First-principles data

With r²SCAN, we obtain for bromine on the oxygen site in baddeleyite-type HfO2 (charge -1, on the O site with 3 Hf at 2.04 to 2.14 Å, atom: Br with 4 Hf at 2.49 to 3.09 Å and 10 O at 2.60 to 3.20 Å, part of the defect) a net Bader charge on Br in the ground state of -0.59 e.